First-principles data

* KNa2CuO2 [No. 107]: DFT (r2SCAN) E_f -1.23 eV/atom
* TeSe2 [No. 5]: derived from diffusion Monte Carlo on cohesion (with LDA's fixed nodes, against r²SCAN+rVV10) reduction in cohesive energy by diffusion Monte Carlo 0.21 eV/atom
* TaWN2 [No. 59]: DFT (r2SCAN) elastic shear modulus 251 GPa, Young's modulus E 611 GPa
* Tl2InNbTe4 [No. 121]: hybrid DFT (HSE06) calculated electronic band gap 1.36 eV
* Ni2MnO4 [No. 74]: r²SCAN+U E_f -1.48 eV/atom
* MnSO4 [No. 63]: DFT (r2SCAN) mass per unit volume 3.46 g/cm³, energy relative to competing phases -82 meV per atom, cohesive energy 4.65 eV/atom; vs measured: density 3.47 g/cm³ (α, X-ray density, from lattice constants)
* Rb2NaAu3Bi2 [C2/m]: r²SCAN+rVV10 E_f -0.38 eV/atom
* ThCoC2 [No. 38]: DFT (r2SCAN) mass per unit volume 9.96 g/cm³, energy relative to competing phases -35 meV per atom, cohesive energy 6.80 eV/atom, density of states at the Fermi energy 0.48 per eV per atom
* Co3H [P63/mmc]: DFT (r2SCAN) volume per atom 8.5 Å^3/atom
* Li2MoAl [P4/nmm]: DFT (r2SCAN) total magnetic moment per atom 0.00 Bohr magnetons per atom
* V3SiB4 [No. 166]: DFT (r2SCAN) volume per atom 9.4 Å^3/atom
* AgGaSi2P4 [No. 121]: HSEsol volume per atom 19.1 Å^3/atom
* Cs3Al4Rh2F21 [No. 20]: r²SCAN+rVV10 volume per atom 14.5 Å^3/atom
* LiCaVO4 [Imma]: DFT (r2SCAN) calculated electronic band gap 3.87 eV
* CsCuSe [No. 63]: DD-r²SCANH with spin-orbit coupling calculated electronic band gap 3.54 eV
* LaNiSiH [P4/nmm]: DFT (r2SCAN) mass per unit volume 5.84 g/cm³, energy relative to competing phases -14 meV per atom, cohesive energy 4.67 eV/atom, density of states at the Fermi energy 0.55 per eV per atom